Calculated properties

We ran rSCAN on Ta3In intermetallic (P63/mmc, #194) and found that its volume per atom is 19 Å³/atom.

We ran HSE06+D3 on SiBr4 (I-42m, #121) (under 4 GPa pressure) and found that its computed band gap is 5.1 eV.

We ran DFT-PBEsol on the vanadium titanium boride VTiB2 (Amm2, #38) (under 10 GPa pressure) and found that its min. optical phonon freq. at Γ (imag. as negative) is 320.3 cm-1.

We ran r²SCAN+rVV10 on BeC2 (P42/mnm) and found that its ω_max(Γ) of the simulation cell is 2002 cm-1.

When ordered CsK0.25Rb0.75Te (P-43m, #215) is calculated with DFT-r2SCAN (remark: doubtful), the hole conductivity effective mass (directional harmonic mean) is 2.252 mₑ.

When YIn4N5 (I-4m2) is calculated with DFT-HSE06, the volume per atom is 16 Å³/atom.

When Ru2RhNiAl4 intermetallic (Pmm2, #25) (uniaxially strained by -2% along [100]) is calculated with DFT-r2SCAN, the a-axis lattice constant is 2.949 Å, the b-axis lattice constant is 4.158 Å, the c is 8.340 Å, the volumetric mass density is 7.660 g/cm^3, the nearest-neighbor distance averaged over all atoms is 2.515 Å and the shortest center-to-vertex distance in the Rh coordination polyhedron is 2.499 Å.

When ordered Cd0.25Hg0.75Se (Cm, #8) is calculated with DFT-HSE06, the computed band gap is 0.2 eV.

When TaPtAl intermetallic (F-43m, #216) is calculated with mBEEF, the hole conductivity effective mass (directional harmonic mean) is 0.189 mₑ.

When Mg3RhAg2 intermetallic (P4/mmm, #123) is calculated with DFT (LDA), the min. optical phonon freq. at Γ (imag. as negative) is 83.49 cm-1.

We ran DFT-r2SCAN on wurtzite BP (uniaxially strained by -1.6% along [11-20]) and found that its min. optical phonon freq. at Γ (imag. as negative) is 224.9 cm-1.

When ordered Ga0.5Al0.5N (R3m, #160) is calculated with DFT-r2SCAN, the low-frequency dielectric constant is 9.

When Mg2SeS3 (Pm) is calculated with DFT-r2SCAN, the ω_max(Γ) of the simulation cell is 489.8 cm-1 and the ΔE_mix vs. R-3m MgSe2 and R-3m MgS2 is 14.79 meV/atom.

When Lu3GeS2 (P-3m1) is calculated with r²SCAN+D3(BJ)-ATM+SOC, the DOS within ~0.2 eV of EF is 0.256 states/eV per atom.

We ran optB88-vdW on Co5Ga intermetallic (Cmmm, #65) and found that its total magnetic moment per atom is 1.1 Bohr magnetons per atom.

When MoSeTe (Pm, #6) is calculated with LAK (remark: doubtful), the electron band mass is 0.66 mₑ.